Simulation summary

Crystal, Symmetry, Case, Method, Remark, Result
ScTa₅Nb₃, "Imm2, no. 44", -, r2SCAN-L, doubtful: it includes the strain energy of another functional's geometry, ScNb₈–ScTa₈ mixing energy (I4/mmm endmembers as reference) -5.074 meV per atom
rubidium hexachlorozirconate (Rb₂ZrCl₆), "I4/m, no. 87", -, DFT-HSE06, -, enthalpy of formation -2.1 eV atom⁻¹
SnSi₂N₄, "Cc, no. 9", -, DFT-HSE06, -, lattice parameter along the a axis 6.644 angstrom; b-axis length 9.768 angstrom; lattice parameter c 5.812 angstrom
Nb2RhAl3, P63/mmc, "neutral Al vacancy, 36-atom cell", HSE12s, -, D(E) averaged from about 0.4 eV below to about 0.4 eV above EF 0.544 states/eV per atom
germanium diiodide (GeI₂), "R3̄m, no. 166", "2D form, thickness 1 layer", DFT (LDA), -, IP 6.0 eV
zinc(II) oxide (ZnO), "Pnma, no. 62", "(001) facet, 5.2 Å slab", DFT (LDA), doubtful: it includes the strain energy of another functional's geometry, surface energy σ 0.7 J/m²
SrPd₄Ag, "F4̄3m, no. 216", "Zr-for-Sr substitution (ZrSr), substitution level 1/4", PBEsol+DMFT, -, max. long-lived d moment (PM state) 0.047 Bohr magnetons; maximum instantaneous local moment of a d shell 0.631 Bohr magnetons
MgLa₃AlS₇, "P6₃, no. 173", "Cl-for-S substitution (ClS) (site 3 of 3), substitution level 1/14", PET-OMat-S (machine-learned potential), -, substitutional energy -0.1 eV
LaTa₂Fe₃ (110), "P4/mmm, no. 123", 10.7 Å slab, BEEF-vdW, doubtful, WF 3.7 eV
Y₃GeC (100), "Cmcm, no. 63", 3.7 Å slab, DFT (LDA), "doubtful: the cells may differ in a second way, such as a distortion that only some of them made, so their differences needn't come from the stated change", WF 1.6 eV
CaRh3O4, Pm-3n, "neutral Rh vacancy, 32-atom cell", revTPSS, "doubtful: the average over energy may be far from the value at the Fermi level itself, and can even change the other way", D(E) averaged from about 0.4 eV below to about 0.4 eV above EF 0.783 states/eV per atom
MnSbS₂Br, "C2/m, no. 12", "Cr-for-Mn substitution (CrMn) (next to 4 Br and 2 S), x_Cr = 25%", DFT-r2SCAN, -, lattice parameter along the a axis 12.72 angstrom; b-axis length 3.819 angstrom; lattice parameter c 9.780 angstrom; mean dopant–neighbour distance over the 6 closest atoms 2.619 angstrom; relative change in volume per atom 0.847 %
dititanium carbide (Ti₂C), -, "thin film exposing the (100) face, ≈10 Å thick, Ti → Ta substitution at the outermost Ti sites", HISS, -, WF 3.6 eV
ordered TaW₀.₅Mo₀.₅N₂, "P3m1, no. 156", -, r2SCAN+rVV10, -, D(E) averaged from about 0.4 eV below to about 0.4 eV above EF 0.286 states/eV per atom
Y₈Ru, "P6̄2m, no. 189", "neutral vacant Y site (VY) (13-fold site), supercell of 27 atoms, under yttrium-rich conditions", PET-OMat-S (machine-learned potential), -, formation energy 1.5 eV
Ag₂GeS₂Te, "Cmc2₁, no. 36", -, DFT-r2SCAN, -, V/N 25 Å3/atom